Simulation summary

At the DFT-r2SCAN level, GaTi7N2 (space group Fm-3m, No. 225) shows a Poisson's ratio (Hill average) of 0.317, a longitudinal speed of sound in a polycrystal of 7.254 km/s, a transverse speed of sound in a polycrystal of 3.757 km/s and an elastic Debye temperature of 518.7 K.

According to DFT-r2SCAN, Ta2PbKO6 (space group Fm-3m, No. 225) has a Poisson's ratio (Hill average) of 0.303, a longitudinal speed of sound in a polycrystal of 6.111 km/s, a transverse speed of sound in a polycrystal of 3.247 km/s and an elastic Debye temperature of 458.8 K.

At the DFT (LDA) level, SrMg (space group Pm-3m, No. 221) (remark: doubtful) shows a Poisson's ratio (Hill average) of 0.246.

According to DFT-HSE06, TaZrSr2O6 (space group Fm-3m, No. 225) (same cell size and shape as Ba2ZrTaO6) has a Poisson's ratio (Hill average) of 0.286, a longitudinal speed of sound in a polycrystal of 6.318 km/s, a transverse speed of sound in a polycrystal of 3.459 km/s and an elastic Debye temperature of 474.7 K.

At the DFT-r2SCAN level, Cu3Mg (space group Pm-3m) shows a Poisson's ratio (Hill average) of 0.315, a longitudinal speed of sound in a polycrystal of 5.037 km/s, a transverse speed of sound in a polycrystal of 2.616 km/s and an elastic Debye temperature of 371.2 K.

At the vdW-DF3-opt1 level, Hf4BN3 (space group Pm-3m, No. 221) shows a Poisson's ratio (Hill average) of 0.221, a longitudinal speed of sound in a polycrystal of 6.081 km/s, a transverse speed of sound in a polycrystal of 3.640 km/s and an elastic Debye temperature of 525.0 K.

At the DFT-r2SCAN level, BaSbO3 (space group Pm-3m, No. 221) (at 2 GPa) shows a Poisson's ratio (Hill average) of 0.275, a longitudinal speed of sound in a polycrystal of 6.187 km/s, a transverse speed of sound in a polycrystal of 3.446 km/s and an elastic Debye temperature of 463.6 K.

According to DFT-PBEsol, FeLuSi (space group P-62m, No. 189) has a Poisson's ratio (Hill average) of 0.263, a longitudinal speed of sound in a polycrystal of 4.479 km/s, a transverse speed of sound in a polycrystal of 2.539 km/s and an elastic Debye temperature of 334.8 K.

At the DFT-HSE06 level, CdPtVLi (space group F-43m, No. 216) shows a Poisson's ratio (Hill average) of 0.359, a longitudinal speed of sound in a polycrystal of 4.378 km/s, a transverse speed of sound in a polycrystal of 2.050 km/s and an elastic Debye temperature of 279.6 K.

At the DFT-PBEsol level, BaKAs (space group F-43m, No. 216) (same cell size and shape as KBaSb) shows a Poisson's ratio (Hill average) of 0.214, a longitudinal speed of sound in a polycrystal of 2.684 km/s, a transverse speed of sound in a polycrystal of 1.619 km/s and an elastic Debye temperature of 150.0 K.

At the DFT-PBEsol level, RuMoNb2 (space group Fm-3m, No. 225) shows a Poisson's ratio (Hill average) of 0.308, a longitudinal speed of sound in a polycrystal of 6.279 km/s, a transverse speed of sound in a polycrystal of 3.309 km/s and an elastic Debye temperature of 438.9 K.

At the DFT (LDA) level, B4SbAs3 (space group P-43m, No. 215) shows a Poisson's ratio (Hill average) of 0.162, a Vickers hardness (empirical estimate) of 17.97 GPa, a longitudinal speed of sound in a polycrystal of 7.213 km/s, a transverse speed of sound in a polycrystal of 4.580 km/s and an elastic Debye temperature of 618.4 K.